DFT results

Mo$_{3}$Si in Pm$\bar{3}$n, No. 223, Cr$_{3}$Si-type phase, stretched in the [110] direction under uniaxial stress conditions by r²SCAN -> separation of the molybdenum–silicon neighbours most extended by the load at 0% applied tensile strain 2.731 Å, separation of the molybdenum–silicon neighbours most extended by the load at 1% applied tensile strain 2.756 Å, separation of the molybdenum–silicon neighbours most extended by the load at 2.5% applied tensile strain 2.794 Å, separation of the molybdenum–silicon neighbours most extended by the load at 5% applied tensile strain 2.858 Å, separation of the molybdenum–silicon neighbours most extended by the load at 7.5% applied tensile strain 2.921 Å, separation of the molybdenum–silicon neighbours most extended by the load at 10% applied tensile strain 2.986 Å